Simulation summary

The (112̄0) face of AuNiPdSn in P3m1, no. 156 (4.0 Å thin film) was studied in SevenNet-0 (machine-learned potential), where its γ_surf equals 1.0 J m-2.

A neutral missing Si atom (v_Si) (8-fold site) in Ba₃Si₄ in P4₂/mnm, no. 136 (28-site supercell) was studied in GGA-PBEsol, where its mean radial displacement of the defect's first coordination shell (positive outward) equals -0.159 angstrom and its maximum displacement of a host atom from its unrelaxed position equals 0.200 angstrom.

Ti₂V₂Mn₂FeCo in P4mm, no. 99 was studied in r²SCAN, where its net magnetic moment μ equals 0.1 μB/atom.

The (110) face of LiRuIn₂ in Fm3̄m, no. 225 (6.8 Å thin film) was studied in GGA-PBEsol, where its γ_surf equals 1.1 J m-2.

ZrTa₅C₆ in P3̄m1, no. 164 was studied in GGA-PBE, where its unit-cell edge length a equals 3.191 angstrom and its lattice parameter c equals 15.64 angstrom.

GaFeO₃ in R32, no. 155 was studied in GGA-PBE (remark: not the ground state; doubtful), where its calculated HOMO-LUMO energy gap ΔEHL equals 0.035 eV.

WGeSi in I4mm, no. 107 was studied in LDA (remark: doubtful: it includes the strain energy of another functional's geometry), where its E_f equals -0.2 eV per atom.

Within LDA, the (010) face of CaSn in Cmcm, no. 63 (22.9 Å thin film) (remark: doubtful: it includes the strain energy of another functional's geometry) is found to have a γ_surf of 0.5 J m-2.

Within SCAN, the (001) face of rock-salt rubidium fluoride (14.4 Å thin film) is found to have a calculated smallest direct gap of 5.744 eV. Measurements on bulk RbF (rock salt, Fm-3m) find a band gap of 10.3 eV (mostly low-temperature values).

Within PBE+D3(BJ), a sheet of W3MoS6Se2 in Cm (1 layer) is found to have a cleaving energy of 0.6 J m-2.

Within GGA-PBEsol, the (100) surface of W2MoSi6 in C2/m (3.9 Å film) is found to have a γ_surf of 2.7 J m-2.

The (101̄0) face of TaMn₂ in P6₃/mmc, no. 194 (8.2 Å thin film) was studied in r²SCAN (remark: doubtful), where its E_vac − EF equals 4.3 eV.